compound & case & theory & remark & result \\
\hline
perovskite BaTiO3 with 1 K for Ba and 1 Nb for Ti in 8 formula units & one quasi-random cell, stress-free, space group Cm, pseudocubic axes a ≤ b ≤ c & PBEsol on r2SCAN+rVV10 geometries & not checked against measurements & mean Born effective charge Z*$_{aa}$ of Ba 2.78 e; mean Ba BEC along b 2.78 e; ⟨Z*$_{cc}$⟩ of Ba 2.78 e; mean Born effective charge Z*$_{aa}$ of K 1.19 e; mean K BEC along b 1.19 e; ⟨Z*$_{cc}$⟩ of K 1.23 e \\
perovskite-type BaTiO$_3$ co-doped on the Ti sublattice with 1 Mg and 2 Nb per 8 formula units & lowest-energy configuration found, zero stress, space group Cm, pseudocubic axes with a ≤ b ≤ c & PBEsol on r2SCAN+rVV10 geometries & not checked against measurements & mean Born effective charge Z*$_{aa}$ of Ba 2.78 e; mean Ba BEC along b 2.81 e; ⟨Z*$_{cc}$⟩ of Ba 2.81 e; mean Born effective charge Z*$_{aa}$ of Mg 2.79 e; mean Mg BEC along b 2.79 e; ⟨Z*$_{cc}$⟩ of Mg 2.79 e \\